Calculated properties

Compound & Space group & System & Method & Theoretical E_g (direct) [eV] & expt. \\
\hline
orthorhombic SnGeSe2 & No. 26 & - & rev-vdW-DF2 & 0.898 & - \\
SnHfO4 & P-421m & - & GW (G0W0@PBE) & 3.799 & - \\
monoclinic AlGa5N6 & No. 8 & -0.8% (001) biaxial strain & DFT (PBEsol) & 2.267 & - \\
zinc-blende GaAs & - & - & HSE06@PBE & 0.773 & band gap 1.4 eV (300 K) \\